Simulation summary

Task: estimate the vdW-DF result for a neutral Pt vacancy (next to 4 In, 6 Pd and 2 Pt) in PtPdIn (space group C2/m) (36-atom cell).
Answer: mean density of states in a window of roughly ±0.4 eV centred on EF 0.341 states/eV per atom

Task: estimate the DFT (PBEsol) result for Ba₂Ag₄BiAs₃ (space group P4̄m2, tetragonal) (remark: doubtful).
Answer: mean density of states in a window of roughly ±0.4 eV centred on EF 0.274 states/eV per atom

Task: estimate the OFR2 result for Hf₃Ta₂S₅Se₅ (space group P3m1, trigonal).
Answer: mean density of states in a window of roughly ±0.4 eV centred on EF 0.325 states/eV per atom

Task: estimate the rMS-RPBEl result for zirconium on the scandium site in LaScAl₄ (space group F4̄3m, cubic) (site fraction 1/4).
Answer: mean density of states in a window of roughly ±0.4 eV centred on EF 0.570 states/eV per atom

Task: estimate the HSE06 hybrid DFT result for Cd substituting for Cu (site 1 of 3) in Pt3Cu5 (space group Cmmm) (1 in 20).
Answer: mean density of states in a window of roughly ±0.4 eV centred on EF 0.350 states/eV per atom

Q: What does DFT (PBEsol) give for LuSi (space group P2₁/m, monoclinic)?
A: The mean density of states in a window of roughly ±0.4 eV centred on EF is 0.465 states/eV per atom, the Hill-averaged shear modulus GH is 73.38 GPa, the Hill-averaged Young's modulus is 178.1 GPa, the Poisson's ratio (Hill) is 0.213, the polycrystalline longitudinal elastic wave velocity vl is 4.808 km s⁻¹ and the polycrystalline shear wave velocity is 2.902 km s⁻¹.

Q: What does DFT (PBEsol) give for the (001) surface of TaIr (space group Pmma) (9.6 Å film)?
A: The mean density of states in a window of roughly ±0.4 eV centred on EF is 0.846 states/eV per atom.

Task: estimate the AM05 result for TaW₂ (space group P2₁/m, monoclinic).
Answer: mean density of states in a window of roughly ±0.4 eV centred on EF 0.473 states/eV per atom